First-principles data

GGA-PBEsol run on Fe2BiSbO8 in Immm finished: lowest optical phonon at the zone centre (negative if imaginary) = 30.27 cm⁻¹
AM05 run on Pb7Si in R3m finished: density of states within about 0.2 eV of the Fermi level = 0.281 states/eV per atom